PBE+D3(BJ) run on In2Ga3AuSb6 in P3m1 finished: electronic density of states near the Fermi level (within about 0.4 eV) = 0.276 states/eV per atom
MS2 run on Ti3TaSi8 in C222 finished: electronic density of states near the Fermi level (within about 0.4 eV) = 0.263 states/eV per atom
DFT-r2SCAN run on orthorhombic ditungsten carbide finished: electronic density of states near the Fermi level (within about 0.4 eV) = 0.463 states/eV per atom
revPBE run on RuPtRh2Al8 in C2/m finished: electronic density of states near the Fermi level (within about 0.4 eV) = 0.397 states/eV per atom
DFT-r2SCAN run on Ti3Mo3C2N4 in P-3m1, fixed Hf3Mo3C2N4 cell finished: electronic density of states near the Fermi level (within about 0.4 eV) = 0.492 states/eV per atom
DFT-PBEsol run on TaW2MoS8 in Pmm2, +0.8% uniaxial strain along [100] finished: electronic density of states near the Fermi level (within about 0.4 eV) = 0.216 states/eV per atom
SCAN run on HfMoTi2O8 in Cmm2 (remark: doubtful: the average over energy may be far from the value at the Fermi level itself, and can even change the other way) finished: electronic density of states near the Fermi level (within about 0.4 eV) = 0.222 states/eV per atom, spin polarization around the Fermi energy = 95.14 %
LAK run on In3Al3N4As2 in P3m1, (0001) biaxial strain, ε = -0.75% finished: electronic density of states near the Fermi level (within about 0.4 eV) = 0.047 states/eV per atom
DFT-PBEsol run on CoMnV2O7 in C2, +1.5% uniaxial strain along [010] finished: electronic density of states near the Fermi level (within about 0.4 eV) = 0.501 states/eV per atom, spin polarization around the Fermi energy = -48.34 %, largest local magnetic moment (spin contribution) = 3.654 μ_B, elastic strain energy = 0.473 meV/atom, axial stress under uniaxial loading (tensile positive) = 0.949 GPa
vdW-DF-C09 run on TaNbO4 in Pmmm, -1.2% uniaxial strain along [010] finished: electronic density of states near the Fermi level (within about 0.4 eV) = 0.433 states/eV per atom
rSCAN run on sodium thallide (NaTl) in I4_1/amd finished: electronic density of states near the Fermi level (within about 0.4 eV) = 0.336 states/eV per atom
DFT-PBE run on Si8C7Ge in Pm finished: electronic density of states near the Fermi level (within about 0.4 eV) = 0.073 states/eV per atom